Computed values

TaMo2N3 (Amm2) by DFT-r2SCAN => density of states within about 0.2 eV of the Fermi level 0.500 states/eV per atom, Drude plasma energy (mean over directions) 5.277 eV, resistivity times mean free path, ρλ (mean over directions) 8.731 10⁻¹⁶ Ω m²
CaIr₂SiP (I4mm) by DFT-HSE06 => density of states within about 0.2 eV of the Fermi level 0.199 states/eV per atom, shear modulus (Hill average) 113.5 GPa, Young's modulus (Hill average) 277.8 GPa, elastic constant C11 337.5 GPa, elastic constant C12 132.7 GPa, elastic constant C13 84.30 GPa
LaIr₂B₂N (I4/mmm), +1.6% uniaxial strain along [001] by optB88-vdW => density of states within about 0.2 eV of the Fermi level 0.198 states/eV per atom, energy relative to the unstrained cell 2.174 meV/atom, uniaxial stress, positive in tension 3.730 GPa
Mg3Pd4In2 (P-3m1) by BEEF-vdW => density of states within about 0.2 eV of the Fermi level 0.376 states/eV per atom
Mo₂Cr₃Fe (R3̄m) by DFT-HSE06 => density of states within about 0.2 eV of the Fermi level 0.698 states/eV per atom
Hf₄InAl (P6̄m2) by DFT-PBEsol => density of states within about 0.2 eV of the Fermi level 0.976 states/eV per atom, shear modulus (Hill average) 55.93 GPa, Young's modulus (Hill average) 144.8 GPa, elastic constant C11 198.7 GPa, elastic constant C12 112.2 GPa, elastic constant C13 53.85 GPa
NbIrCu₄ (F4̄3m) by DFT-HSE06 (remark: doubtful: the average over energy may be far from the value at the Fermi level itself, and can even change the other way) => density of states within about 0.2 eV of the Fermi level 0.064 states/eV per atom
Ta3Ni (P4/mmm) by LDA+SOC (remark: doubtful) => density of states within about 0.2 eV of the Fermi level 0.990 states/eV per atom, mean Fermi velocity 2.819 10⁵ m/s
Hf₂Zn₂Sn (Cmmm) by vdW-DF3-opt1 => density of states within about 0.2 eV of the Fermi level 0.442 states/eV per atom
Ta₂WMoC₄ (P3m1), on the lattice of Ta2WMoN4 by SCAN => density of states within about 0.2 eV of the Fermi level 0.566 states/eV per atom
Ti₂WPt (Fm3̄m), on the lattice of Ti2WCu by DFT-PBEsol => density of states within about 0.2 eV of the Fermi level 0.307 states/eV per atom, Drude plasma energy (mean over directions) 3.241 eV, resistivity times mean free path, ρλ (mean over directions) 22.40 10⁻¹⁶ Ω m²
InGa₂Sn (Fm3̄m) by MS-PBEl (remark: doubtful) => density of states within about 0.2 eV of the Fermi level 0.380 states/eV per atom
RuW2C2N (Amm2) by vdW-DF-cx => density of states within about 0.2 eV of the Fermi level 0.308 states/eV per atom
BaPtZnIn (R3m), +1.5% uniaxial strain along [0001], other dimensions held by DFT-r2SCAN => density of states within about 0.2 eV of the Fermi level 0.409 states/eV per atom, mean Fermi velocity 5.405 10⁵ m/s, energy relative to the unstrained cell 1.242 meV/atom, uniaxial stress, positive in tension 1.044 GPa
LaSc₂NO₂ (P3̄m1) by WC => density of states within about 0.2 eV of the Fermi level 0.220 states/eV per atom
CsCl-type RuSi by DFT-HSE06 => density of states within about 0.2 eV of the Fermi level 0.128 states/eV per atom